Task: estimate the r2SCAN result for the O-site N dopant in amorphous InGaZnO (In/Ga/Zn = 1/1/4) (charge +1, as N bonded to an O, with O bonded to Zn at 2.04 Å, In at 2.09 Å, and N bonded to Zn at 1.88 Å, Zn at 1.90 Å, Zn at 2.04 Å) (remark: a learned potential made the glass).
Answer: interatomic distance of the O–N bond 1.531 Å, harmonic wavenumber of the highest localised defect vibration (host immobilised) 761 cm-1, Bader charge on that O atom -0.89 e and Bader charge on that N atom -0.87 e